At the VASP (PBEsol) level, WSe2, doped with 10^19.6 cm⁻³ Nb, grown at 900 °C with anion share 0.3 and 10^−3.5 bar of hydrogen, annealed at 425 °C shows a log10 of the p-type carrier density in 1/cm³ of 19.60, a log₁₀ of the solute saturation concentration in cm⁻³ of 21.12 and a dopant supersaturation of -0.802 eV.

According to VASP (PBEsol with hybrid band edges), GaP grown at 800 °C (anion share 0.6) with Mg at a doping level of 10^18.5 cm⁻³ has a log10 of the p-type carrier density in 1/cm³ of 18.08, an acceptor level EA of 0.0392 eV, a base-10 logarithm of the compensating charge per cubic centimeter of 17.84, a log₁₀ of the solute saturation concentration in cm⁻³ of 17.66 and a dopant supersaturation of 0.259 eV.